At the DFT (LDA) level, a two-dimensional (2D) nanosheet of 3R-molybdenum(IV) telluride (thickness 1 layer) shows a cleavage energy of 0.24 J/m².
At the PBE+D3(BJ) level, a two-dimensional (2D) nanosheet of monoclinic ZrSnSe4 (space group P2/m) (2-layer) shows a cleavage energy of 0.41 J/m².
At the MACE-MPA-0+D3(BJ) (machine-learned potential) level, a sheet of BiSbTe3 (space group R3m) (2 layers) shows a cleavage energy of 0.50 J/m².
At the PET-OMAD-S+D3(BJ) (machine-learned potential) level, a two-dimensional (2D) nanosheet of monoclinic ordered SnS0.75Se1.25 (space group Pm) (2-layer) shows a cleavage energy of 0.58 J/m².
At the rev-vdW-DF2 level, a two-dimensional (2D) nanosheet of rhombohedral ScSbSe2Te (space group R3m) (3-layer) shows a cleavage energy of 0.69 J/m².
According to rev-vdW-DF2, a sheet of WS2 (space group P63/mmc) (2 layers) has a cleavage energy of 0.43 J/m².
At the rVV10 level, a two-dimensional (2D) nanosheet of monoclinic MgSn2GeO4 (space group Pm) (thickness 1 layer) shows a cleavage energy of 0.44 J/m².
According to PBE+D3(BJ), a two-dimensional (2D) nanosheet of beta-triniobium octabromide (2-layer) has a cleavage energy of 0.34 J/m².
At the vdW-DF-C09 level, a two-dimensional (2D) nanosheet of trigonal ZrSSe (space group P3m1) (3-layer) shows a cleavage energy of 0.46 J/m².
At the PBE+D3(BJ) level, a sheet of In4Se3S (space group Cm) (2 layers) shows a cleavage energy of 0.30 J/m².
According to PET-OMAD-S+D3(BJ) (machine-learned potential), a two-dimensional (2D) nanosheet of γ-gallium monoselenide (3-layer) has a cleavage energy of 0.48 J/m².
According to optB88-vdW, a two-dimensional (2D) nanosheet of rhombohedral niobium(IV) selenide (NbSe2) (space group R-3m) (thickness 1 layer) has a cleavage energy of 0.42 J/m².
At the DFT (LDA) level, a two-dimensional (2D) nanosheet of rhombohedral molybdenum(IV) sulfide (5-layer) shows a cleavage energy of 0.38 J/m².
At the PET-MAD-S 1.6+D3(BJ) (machine-learned potential) level, a two-dimensional (2D) nanosheet of rhombohedral gallium monosulfide (GaS) (space group R3m) (4-layer) shows a cleavage energy of 0.30 J/m².
At the PBE+D3(BJ) level, a two-dimensional (2D) nanosheet of 1T-stannic selenide (space group P-3m1) (3-layer) shows a cleavage energy of 0.38 J/m².
At the r2SCAN+rVV10 level, a two-dimensional (2D) nanosheet of trigonal Mg3ICl5 (space group P31m) (2-layer) shows a cleavage energy of 0.15 J/m².
At the DFT (LDA) level, a two-dimensional (2D) nanosheet of rhombohedral TiZrNTe2 (space group R3m) (2-layer) shows a cleavage energy of 0.23 J/m².
According to PBE+D3(BJ), a two-dimensional (2D) nanosheet of monoclinic ordered Sn0.5Ge0.5SSe (space group Pm) (3-layer) has a cleavage energy of 0.37 J/m².
At the PBE+D3(BJ) level, a sheet of ScNbN2Br2 (space group Pmm2) (1 layer) shows a cleavage energy of 0.28 J/m².
At the MACE-MPA-0+D3(BJ) (machine-learned potential) level, a two-dimensional (2D) nanosheet of rhombohedral ordered In0.5Ga0.5Se (space group R3m) (thickness 1 layer) shows a cleavage energy of 0.32 J/m².
At the PBE+D3(BJ) level, a two-dimensional (2D) nanosheet of α-titanous chloride (thickness 1 layer) shows a cleavage energy of 0.24 J/m².
According to PBE+D3(BJ), a two-dimensional (2D) nanosheet of rhombohedral NbSTe (space group R3m) (thickness 1 layer) has a cleavage energy of 0.62 J/m².
According to MACE-MPA-0 (machine-learned potential), a two-dimensional (2D) nanosheet of tetragonal indium monophosphide (InP) (space group P4/nmm) (2-layer) (remark: doubtful: it includes the strain energy of another functional's geometry) has a cleavage energy of -0.24 J/m².
According to optB88-vdW, a two-dimensional (2D) nanosheet of monoclinic NbZrS2Te2 (space group P2/m) (2-layer) has a cleavage energy of 0.45 J/m².